r²SCAN run on 4H-silicon carbide, nearest-neighbor Be_Si–O_i pair, 4H polytype, charge 0, Cs symmetry, atom: the defect's O, with 1 Be and 2 C as neighbours finished: largest principal self-force constant with all other atoms frozen = 34.7 eV/Å², second-largest eigenvalue of the single-atom Hessian (all other atoms frozen) = 13.4 eV/Å², self-force constant along the softest principal axis with the rest of the lattice frozen = 4.39 eV/Å²
r²SCAN run on zircon-type hafnium silicate, nearest-neighbor Al_Si–Ti_Hf pair, charge -1, Cs symmetry, atom: the defect's Al, with 4 O as neighbours finished: largest principal self-force constant with all other atoms frozen = 43.0 eV/Å², second-largest eigenvalue of the single-atom Hessian (all other atoms frozen) = 26.2 eV/Å², self-force constant along the softest principal axis with the rest of the lattice frozen = 24.1 eV/Å²